Simulation summary

[DFT (r2SCAN)] O vacancy near the amorphous Al2O3/β-Ga2O3(-201) interface, 1.1 Å into the β-Ga2O3 from interface 1, at a site bonded to 3 Ga (remark: one site in one model; a metastable level in HSE06; the same calculation in HSE06 missed its lab check): transition level above valence band of β-Ga2O3 (+1/0) = 1.14 eV